Simulation summary

The Be_{Si} defect in c-elemental silicon (charge -1, C3v but nearly Td symmetry, local vibrational mode: the highest of 2, mainly a stretch of Si-Be, degenerate) was studied in RPBE at r2SCAN's lattice, where its harmonic frequency calculated in the 64-atom host supercell equals 586 cm^-1.

Within GGA-PBEsol, the band of the bend of OH bonded to two Al (the 3rd highest in wavenumber of 6 such; one mode per cell) on a-Al₂O₃ with 7.2 surface OH sites per nm² (lateral cell size 1.1 nm²) (remark: such values missed their lab check in r2SCAN+rVV10; one small patch, and a learned potential made the glass) is found to have a harmonic normal-mode frequency of 938 cm^-1.

Within r2SCAN+rVV10, a loss peak (mostly the N-H stretch of hydrogen-bonded NH2 bonded to two Si) in the infrared difference spectrum (after less before, reacting groups only, field normal to the surface, 20 cm-1 line width) of the step N-MoF5* + NH3 → N-MoF4(NH2)* + HF (earlier: MoF6 binds at N-H and loses F as HF; one surface proton had also moved) on β-Si₃N₄(0001) with 6.0 NH₂/nm² and 6.0 NH/nm² (lateral cell size 1.5 nm²) (remark: such values missed their lab check in r2SCAN+rVV10; the product may have lower forms) is found to have a harmonic normal-mode frequency of 3002 cm^-1.

Within r2SCAN+rVV10, the band of the Si-H stretch of SiH3 bonded to O (the higher in wavenumber of 2 such; 2 modes per cell) at the reacting site before the step O-SiH3* + H2O → O-SiH2(OH)* + H2 (earlier: SiH3(NiPr2) binds at O-H and loses NiPr2 as HNiPr2) on (101) surface of α-cristobalite SiO₂ with 4.9 Q³ silanols/nm² (lateral cell size 1.6 nm²) (remark: such values missed their lab check in r2SCAN+rVV10) is found to have an intensity-weighted ⟨ν̃_harm⟩ of 2242 cm^-1, a Morse-estimated fundamental ν01 of 2166 cm^-1 and a harmonic frequency of the deuterated isotopologue (D replacing H) of 1615 cm^-1.

N_{O}–C_{O} in β-gallium sesquioxide in No. 12 (charge -1, at a 3-fold site of O, C1 but nearly Cs symmetry, local vibrational mode: the highest of 2) was studied in r²SCAN (remark: its lab check passed, but had no case like this; may lie within the host's longitudinal optical band), where its mode frequency (harmonic) equals 836 cm^-1 and its harmonic vibrational frequency with the defect's ¹⁴N replaced by ¹⁵N equals 832 cm^-1.

Within r²SCAN, N on O's site next to Sr on Hf's site in HfO2 in Pca21 (charge 0, at a 3-fold site of O, C1 symmetry, local vibrational mode: the only one, mainly a stretch of O-N) (remark: its lab check passed, but had no case like this) is found to have a mode frequency (harmonic) of 1002 cm^-1, a harmonic vibrational frequency with the defect's ¹⁴N replaced by ¹⁵N of 984 cm^-1 and a harmonic frequency ω with an O atom 1.40 Å away from the defect's N labeled as ¹⁸O instead of ¹⁶O of 976 cm^-1.

Within r2SCAN+rVV10, the band of the antisymmetric N-H stretch of weakly hydrogen-bonded NH2 bonded to Ga (the lower in wavenumber of 2 such; 3 modes per cell) on GaN(0001) with NH₂ and NH₃ coadsorbed in a 3:1 ratio and occupying all top-layer Ga sites (lateral cell size 1.0 nm²) (remark: the slab has an unscreened polarization field) is found to have an intensity-weighted ⟨ν̃_harm⟩ of 3497 cm^-1 and a harmonic frequency of the deuterated isotopologue (D replacing H) of 2569 cm^-1.

Hᵢ–N_{Te} in sphalerite zinc telluride (charge 0, C3v symmetry, local vibrational mode: the 5th highest of 5, mostly of atoms other than the defect's H and N, in a phonon gap) was studied in r²SCAN (remark: its lab check passed, but had no case like this), where its mode frequency (harmonic) equals 151 cm^-1.

Within PBEsol at r2SCAN's lattice, interstitial Si in zinc-blende SiGe in F-43m (an ordered alloy, charge +2, Td symmetry, local vibrational mode: the 2nd highest of 2 found about its light atoms, mostly of atoms other than the defect's Si, 3-fold degenerate, in a phonon gap) (remark: its lab check passed, but had no case like this; further local modes may be missing) is found to have an ω_harm (64-site cell, 1 k-point) of 322 cm^-1.

Within rev-vdW-DF2, the band of the in-plane vibration of H bonded to three W (the lower in wavenumber of 2 such; one mode per cell) at the reacting site before the step Cl* + H* → HCl (earlier: HCl dissociates at a bond to H) on bare W(110) (1.1 nm² cell) (remark: such values missed their lab check in r2SCAN+rVV10) is found to have a harmonic normal-mode frequency of 732 cm^-1.

Hᵢ–S_{C} in 4H-carborundum (4H polytype, charge +1, Cs symmetry, local vibrational mode: the 2nd highest of 3) was studied in RPBE at r2SCAN's lattice, where its mode frequency (harmonic) equals 1403 cm^-1.